When anatase TiO2 (110) (bulk I41/amd, free-standing slab, 12 cation layers) (after adsorption of 3 H2O per 25 Å² on each of the two surfaces) is calculated with r²SCAN on r²SCAN+rVV10 geometries (remark: not checked against measurements; these methods wrongly put other TiO2 phases below rutile), the energy relative to the bulk rutile (P42/mnm) phase and free H2O at 0 K is -231.7 meV per cation and the energy of the crystal that it was cut from relative to the bulk rutile (P42/mnm) phase is -42.5 meV per cation.